First-principles data

Compound & Symmetry & Functional & Structural energy difference relative to the R3̄m form [meV per atom] \\
\hline
Ba₂SeTe & R3m & MS0 & 86.90 \\
Mg2SSe & P-4m2 & PBEsol & 58.96 \\
MgCdO₂ & Pmmn & RPA@r2SCAN & 7.81 \\
SrCaO₂ & P4/mmm & PET-OMat-S+D3(BJ) (machine-learned potential) & 24.99 \\